Compound & Symmetry & System & Method & Remark & Result \\
\hline
Rb2RhF6 & P-3m1 & (11-20) surface, 8.8 Å film & DFT (r2SCAN) & - & average nearest-neighbor distance 2.118 angstrom; distance between the top and bottom atomic planes of the slab 8.424 angstrom; minimum atomic pair distance r$_{min}$ 1.866 angstrom \\
Sr2AuAl7 & P4mm & Ni substituting for Al (site 1 of 5), 1 in 28 & DFT (r2SCAN) & - & lattice parameter along the a axis 4.329 angstrom; c lattice constant 11.45 angstrom; average of the 5 shortest interatomic distances from the doping site 2.491 angstrom; change in cell volume per atom -1.092 % \\
Sr$_{3}$Al$_{2}$Ge$_{4}$ & C2/m & Tl at the Al position (Tl$_\text{Al}$), 1 in 6 & hybrid DFT (HSE06) & doubtful: it includes the strain energy of another functional's geometry & energy of substitution 1.01 eV \\
Ta2MoSe4Te2 & P3m1 & Sb substituting for Te (site 2 of 2), 1 in 8 & optB86b-vdW & doubtful: it includes the strain energy of another functional's geometry & energy of substitution 1.10 eV \\